Computed values

orthorhombic Ba1 O6 Ru2 Sr1 (Imm2) was studied in WC, where its net moment equals 0.32 μB per atom.
51R-silicon carbide (+1% biaxial strain in the (0001) plane) was studied in r²SCAN, where its energy relative to the unstrained cell equals 3.869 meV/atom and its mean in-plane stress, positive in tension equals 5.996 GPa.